Computed values

r²SCAN+rVV10 run on bare β-Si3N4(0001), B atom (in B2H5; bonded to 3 H and B, and to N of the surface; B-B 1.85 Å, B-surface N 1.59 Å) of reacted B2H6 (split into B2H5 (on N and Si) and H (on Si)), coverage 0.67 per nm² (remark: the surface is metastable, as it has a lower form; other products may be lower) finished: shortest bond length B-H = 1.18 Å, longest bond length B-H = 1.36 Å, height above the adsorbate-free surface's top heavy atom = 1.1 Å
r²SCAN+rVV10 run on bare (100) face of MgO, B atom (in B2H6; bonded to 4 H) of reacted B2H6 (rearranged), adsorbed at an areal density of 0.71/nm² (remark: other products may be lower) finished: shortest bond length B-H = 1.20 Å, longest bond length B-H = 1.28 Å, height above the adsorbate-free surface's top heavy atom = 2.7 Å